Simulation summary

| Formula | Space group | Functional | Calculated smallest direct gap [eV] |
|---|---|---|---|
| KLaSn₂O₆ | P4/mmm, No. 123 | PBE0 | 4.445 |